DFT results

Cs2IrF2Br4 [C2/m], aluminum substitutional on iridium (Al_Ir), 1 out of 4; r²SCAN; total spin moment m_s of the cell: 3.943 μB; maximum site-projected spin moment: 0.722 μB
Ruddlesden-Popper Ba2ZrO4 [I4/mmm], gadolinium substitutional on barium (Gd_Ba), 1 out of 10; GGA-PBEsol (remark: doubtful); total spin moment m_s of the cell: 6.888 μB; maximum site-projected spin moment: 6.740 μB
(100) InTeS surface [Cmcm], 7.8 Å thick; HSE12s+SOC (remark: doubtful: it includes the strain energy of another functional's geometry); specific surface energy: 0.6 J/m²
Li2MnSnSe4 [I-4], neutral Se interstitial, 32-atom cell; LDA; total spin moment m_s of the cell: 0.000 μB; maximum site-projected spin moment: 4.058 μB
(110) KLiMgO2 surface [C2/m], 9.5 Å thick; HISS; valence band maximum below the vacuum level: 4.9 eV
Ba2Zn2AsSbF2 [P4mm], gold substitutional on zinc (Au_Zn), 1 out of 8; HSE06 (remark: doubtful: it includes the strain energy of another functional's geometry); substitutional energy: 0.6 eV
(0001) MnPt3 surface [P6_3/mmc], 4.5 Å thick; r²SCAN; N(E) within ~0.2 eV of E_F: 0.807 states/eV per atom; maximum site-projected spin moment: 4.231 μB
YSc4Ir5 [P4/mmm], neutral yttrium-on-scandium antisite defect (Y_Sc) (8-fold site), supercell of 40 atoms; r²SCAN; average outward displacement of the defect's nearest neighbors: 0.064 Å; maximum host-atom displacement Δr_max: 0.065 Å
HgZn2S3 [Pmm2], neutral missing zinc atom (V_Zn) (site 1 of 3), supercell of 48 atoms; r²SCAN; average outward displacement of the defect's nearest neighbors: -0.114 Å; maximum host-atom displacement Δr_max: 0.149 Å
FePdSb4 [P21/c], (010) surface, 6.4 Å film; r²SCAN (remark: doubtful: the cells may differ in a second way, such as a distortion that only some of them made, so their differences needn't come from the stated change); specific surface energy: 0.7 J/m²
Pb3Se2Te [P2/m]; HSE06; calculated direct gap E_g,dir: 0.622 eV
Fe5Al8 [I-43m], palladium substitutional on iron (Pd_Fe) (12-fold site), 1 out of 10; r²SCAN; substitutional energy: -0.6 eV